* α-cristobalite SiO2(101) with 4.9 Q³ silanols/nm², surface O atom (bonded to H and Si, and to Al of the adsorbate; 0.1 Å above the adsorbate-free surface's top heavy atom) beside intact adsorbed AlMe2F, coverage 0.61 per nm²: r2SCAN+rVV10 bond length O-H 0.97 Å, bond length O-Si 1.68 Å, bond length O-Al (to the adsorbate) 1.95 Å
* aminated monoclinic HfO2(001), with 3.8 bridging NH2 and 3.8 bridging OH per nm², surface O atom (bonded to H and 2 Hf; donating an H bond to Br; 0.4 Å below the adsorbate-free surface's top heavy atom) beside reacted HBr (split into Br (on Hf) and H (on O)), coverage 0.95 per nm²: r2SCAN+rVV10 (remark: the surface is metastable, as it has a lower form; other products may be lower) bond length O-H 0.98 Å, shortest bond length O-Hf 2.05 Å, longest bond length O-Hf 2.14 Å, hydrogen-bond length from H to its acceptor (donated to Br) 2.22 Å
* hydroxylated monoclinic ZrO2(-111), with 4.5 bridging OH per nm², surface O atom (bonded to H and Zr, and to Cl of the adsorbate; 0.8 Å above the adsorbate-free surface's top heavy atom) beside reacted ClF3 (split into ClF (on O) and 2 × F (on Zr)), coverage 0.75 per nm²: r2SCAN+rVV10 (remark: other products may be lower) bond length O-H 0.98 Å, bond length O-Zr 2.34 Å, bond length O-Cl (to the adsorbate) 1.73 Å
* gaseous tris(tert-butoxy)(hydroxy)silane (Si(OH)(OtBu)3), O atom (bonded to H and Si), isolated molecule: r2SCAN+rVV10 bond length O-H 0.96 Å, bond length O-Si 1.64 Å
* bare a-Al2O3 surface, surface O atom (bonded to H and 2 Al; donating an H bond to F; 0.2 Å below the adsorbate-free surface's top heavy atom) beside reacted HF (split into F (on Al) and H (on O)), coverage 0.90 per nm²: r2SCAN+rVV10 (remark: one small patch, and a learned potential made the glass; other products may be lower) bond length O-H 0.98 Å, shortest bond length O-Al 1.81 Å, longest bond length O-Al 1.87 Å, hydrogen-bond length from H to its acceptor (donated to F) 1.69 Å
* clean (0001) surface of cobalt, O atom (bonded to H and C) of intact adsorbed acetic acid, coverage 1.19 per nm²: r2SCAN+rVV10 bond length O-H 1.00 Å, bond length O-C 1.30 Å, height above the adsorbate-free surface's top heavy atom 3.1 Å
* bare CoSi2(111) slab whose topmost trilayer is Si–Co–Si, O atom (bonded to H and C; donating an H bond to O) of intact adsorbed hexafluoroacetylacetone (enol), coverage 0.91 per nm²: r2SCAN+rVV10 bond length O-H 0.97 Å, bond length O-C 1.40 Å, hydrogen-bond length from H to its acceptor (donated to O) 1.90 Å, height above the adsorbate-free surface's top heavy atom 2.1 Å
* clean (110) surface of molybdenum, O atom (bonded to H and C, and to 2 Mo of the surface) of intact adsorbed EtOH, coverage 0.89 per nm²: r2SCAN+rVV10 bond length O-H 0.97 Å, bond length O-C 1.47 Å, shortest bond length O-Mo (to the surface) 2.36 Å, longest bond length O-Mo (to the surface) 2.39 Å, height above the adsorbate-free surface's top heavy atom 2.0 Å